Computed values

Se_Hg in Hg4BeSe5 (I-4) was studied in r²SCAN+rVV10 with HSE06 band edges (remark: further charges may be stable), where its unpaired electron count at charge +2 equals 0.00, its unpaired electron count at charge +1 equals 1 and its unpaired electron count at charge 0 equals 0.00.

V_K in KLaS2 (R-3m) was studied in r²SCAN+rVV10 with HSE06 band edges (remark: further charges may be stable), where its unpaired electron count at charge +3 equals 0.00, its unpaired electron count at charge +1 equals 0.00, its unpaired electron count at charge 0 equals 1 and its unpaired electron count at charge -1 equals 0.00.

Interstitial Y in YBS3O12 (C2/c) was studied in r²SCAN with HSE06 band edges, where its unpaired electron count at charge +3 equals 0.00, its unpaired electron count at charge +1 equals 0.00, its unpaired electron count at charge -1 equals 0.00, its unpaired electron count at charge -2 equals 1 and its unpaired electron count at charge -3 equals 0.00.

Al_i in BaAl4O7 (Pmn21) was studied in r²SCAN with HSE06 band edges (remark: further charges may be stable), where its unpaired electron count at charge +3 equals 0.00, its unpaired electron count at charge +2 equals 1 and its unpaired electron count at charge +1 equals 0.00.

Fe_Al in Sr6Al7O16F (I-42d) (atomic position 16e: 0.02, 0.73, 0.39) was studied in r²SCAN with HSE06 band edges, where its unpaired electron count at charge +2 equals 3, its unpaired electron count at charge +1 equals 4, its unpaired electron count at charge 0 equals 5 and its unpaired electron count at charge -1 equals 4.

Zn_Sn in ZnSnF6 (R-3) was studied in r²SCAN with HSE06 band edges (remark: further charges may be stable), where its unpaired electron count at charge 0 equals 2, its unpaired electron count at charge -1 equals 1 and its unpaired electron count at charge -2 equals 0.00.

Cd_i in ordered Mg0.25Cd0.75Te (Amm2) was studied in r²SCAN+rVV10 with HSE06 band edges (remark: further charges may be stable), where its unpaired electron count at charge +2 equals 0.00, its unpaired electron count at charge +1 equals 1 and its unpaired electron count at charge 0 equals 0.00.

A vanadium dopant on a zinc site in ordered ZnSe0.5S0.5 (P-4m2) was studied in r²SCAN with HSE06 band edges, where its unpaired electron count at charge +1 equals 2 and its unpaired electron count at charge 0 equals 3.

Mg_i in ceria (CeO2) (Fm-3m) was studied in r²SCAN with HSE06 band edges (remark: further charges may be stable), where its unpaired electron count at charge +2 equals 0.00 and its unpaired electron count at charge +1 equals 1.

Within r²SCAN+rVV10 with HSE06 band edges, Ag_Nb in Ag3NbS4 (P-43m) (remark: further charges may be stable) is found to have an unpaired electron count at charge +2 of 0.00, an unpaired electron count at charge +1 of 3, an unpaired electron count at charge 0 of 2, an unpaired electron count at charge -1 of 3, an unpaired electron count at charge -2 of 2 and an unpaired electron count at charge -3 of 1.

Within r²SCAN with HSE06 band edges, Nb_Mo in scheelite-type BaMoO4 is found to have an unpaired electron count at charge +2 of 1, an unpaired electron count at charge +1 of 0.00, an unpaired electron count at charge 0 of 1 and an unpaired electron count at charge -1 of 0.00.

Within r²SCAN with HSE06 band edges, Hf on Lu's site in Fr3Lu(PO4)2 (P-3m1) (remark: further charges may be stable) is found to have an unpaired electron count at charge +1 of 0.00 and an unpaired electron count at charge 0 of 1.